Computed values

With the study of doping limits (r2SCAN, against HSE06's band edges), we obtain for Y4C7 (P2_1/c) an n-type doping limit (E_CBM − EF) of -0.54 eV, a p-type Fermi-level pinning energy above the valence-band maximum of 0.47 eV and a larger of the doping-limit offsets EC − E_lim(n) and E_lim(p) − EV of 0.47 eV.

With r2SCAN+rVV10, we obtain for ZnSbSe2S (P-3m1) a calculated electronic band gap of 0.00 eV.

With r2SCAN+rVV10, we obtain for Sc2Li3RbSb2Te2 (R3m) a K0 of 40 GPa.

With DFT-PBEsol, we obtain for Au2Ti4SiC2 (P6_3/mmc) a net magnetic moment μ of 0.00 Bohr magnetons per atom.

Calculations on stannite-type silver zinc tin sulfide with DD-r2SCANH with spin-orbit coupling yield a DD-r²SCANH Eg(min. direct) − Eg(fundamental) of 0.00 eV.

With DFT-r2SCAN, we obtain for Rb2SiBr4 (P2_1/m) a self-trapping energy EST of a hole of 1.30 eV and a single-particle level of the hole polaron measured from the VBM of 2.65 eV.

Calculations on TaHfLa2O7F (P-1) with DFT-HSE06 yield a mean atomic volume of 14.0 Å3/atom.

With r2SCAN+rVV10, we obtain for La27CsAs26 (Pm-3m) a mean atomic volume of 26.1 Å3/atom.

With r2SCAN+U+rVV10, we obtain for V7RuAu8O32 (Cmm2) a mean atomic volume of 12.7 Å3/atom.

Calculations on Sc8BaAs5Se5 (P2/m) with DFT-r2SCAN yield a net magnetic moment μ of 0.00 Bohr magnetons per atom.

With DFT-HSE06, we obtain for LiCuGaAlS4 (I-4) a calculated electronic band gap of 3.45 eV.

Calculations on Cr3FeN4 (P4/mmm) with DFT-r2SCAN yield a ΔHf of -0.63 eV per atom.

Calculations on Cr2Ni8O11 (P-1) with r2SCAN+U yield a ΔHf of -1.48 eV per atom.

With DFT-r2SCAN, we obtain for the (01-15) surface of TiTa4N3 (R-3m) a work function of 3.93 eV.

With DFT-r2SCAN, we obtain for Al6Ga11ZnNi18 (Pm) a K0 of 176 GPa.

Calculations on DyRbSe2 (R-3m) with DFT-HSE06 (remark: 4f levels left out) yield a calculated electronic band gap of 2.70 eV.

Calculations on Zr4PbC3Bi (P3m1) with r2SCAN+rVV10 yield a density of 8.26 g/cm³, an E_hull (compound itself excluded from the hull) of 41 meV per atom, a cohesive energy of 6.65 eV per atom and a DOS at the Fermi level of 0.25 per eV per atom.

With DFT-r2SCAN, we obtain for La5Si4 (P6/mmm) a K0 of 63 GPa.

Calculations on Al15ScGd16O47 (P1) with DFT-HSE06 yield a calculated electronic band gap of 2.93 eV.

With DFT-r2SCAN, we obtain for Ti8P9 (P-3m1) a density of 4.06 g/cm³, an E_hull (compound itself excluded from the hull) of 40 meV per atom, a cohesive energy of 5.19 eV per atom and a DOS at the Fermi level of 0.42 per eV per atom.

Calculations on Sr3Cd2P2Se2 (R-3m) with a fit to the RPA's screening (on r2SCAN's bands) yield a screening parameter μ of 1.21 Å⁻¹.

With DFT-r2SCAN, we obtain for the (100) surface of Ag3Y3Sr2NaTe9 (Pnma) a surface energy per unit area of 0.39 J m-2.

Calculations on Mn3CoSi4 (R3) with DFT-r2SCAN yield a density of 6.07 g/cm³, an E_hull (compound itself excluded from the hull) of 44 meV per atom, a cohesive energy of 4.47 eV per atom and a DOS at the Fermi level of 0.37 per eV per atom.

Calculations on the (001) surface of Rh2CsSb2 (I4/mmm) with r2SCAN+rVV10 yield a surface energy per unit area of 0.43 J m-2.

With DFT-r2SCAN, we obtain for the (111) surface of Al3CuPN5 (C222_1) (remark: may be polar) a surface energy per unit area of 2.46 J m-2.

With DFT-r2SCAN, we obtain for Al2SiO5 (C2/m) a density of 3.69 g/cm³, an E_hull (compound itself excluded from the hull) of 209 meV per atom and a cohesive energy of 6.25 eV per atom. In the lab, Al2SiO5 (andalusite, Pnnm) shows a density of 3.15 g/cm³.

With DFT-r2SCAN, we obtain for Ag2BiO4 (C2/c) a largest local moment of 0.33 μB, a spontaneous magnetization of 0.00 T and a min(E_non-FM) − EFM of -26 meV per magnetic atom.

Calculations on Sm2Nd4O9 (C2/m) with DFT-r2SCAN yield a density of 7.27 g/cm³ and an E_hull (compound itself excluded from the hull) of 5 meV per atom.

Calculations on the (001) surface of Pt8Ge5As3Se8 (P1) with the study of adsorption in HSE06 (starting from r2SCAN's structures) (remark: on one of two sides that nearly tie) yield a HSE06 adsorption energy of S of 0.83 eV and a ΔΔE_ads(H − S) from HSE06 hybrid DFT of -1.20 eV.

With DFT-HSE06, we obtain for lutetium hafnate (Ama2) a mean atomic volume of 12.6 Å3/atom.

Calculations on ReI3 (C2/m) with r2SCAN+rVV10 yield a density of 6.30 g/cm³, an E_hull (compound itself excluded from the hull) of 10 meV per atom and a cohesive energy of 3.15 eV per atom. Experiment gives ReI3 (phase not stated) a density of 6.37 g/cm³.

Calculations on a dilute Ag solute in ScHf3C4 (Pm-3m) with DFT-r2SCAN yield an E_sol(Ag_C) of 3.11 eV, an enthalpy of solution of Ag substituting for C at the solubility limit of 3.11 eV and an Ag_C defect relaxation volume ΔV_rel of 16.6 Å3.